Simulation summary

Task: estimate the r2SCAN+rVV10 result for a neutral Ge atom on Ga's site in H-covered GaN(0001) (H on three top atoms in four, 1.05 nm² cell) (remark: the polar slab has an unscreened field; the reference has a trapped carrier, so it depends on that one's depth).
Answer: Bader charge of the Ge atom (in the top atomic layer (a covered site)) 1.88 e, Bader charge of the Ge atom (in the top atomic layer (a threefold site)) 1.50 e, Bader charge of the Ge atom (in the third atomic layer) 2.06 e and Bader charge of the Ge atom (in the fifth atomic layer) 2.06 e